At the r²SCAN+U shifted to the HSE06 gap level, Ca2MnF6 in P4_2/mnm, No. 136 shows an absorption threshold for vertical transitions at α = 1 μm⁻¹ of 7.73 eV, a calculated absorption onset energy minus bandgap of 2.32 eV, an absorption threshold for vertical transitions at α = 10 μm⁻¹ of 9.07 eV, a direct absorption coefficient at 589 nm of 0.00 per μm and a theoretical maximum power conversion efficiency of a 0.5 μm thick solar cell from direct absorption of 0.0 %.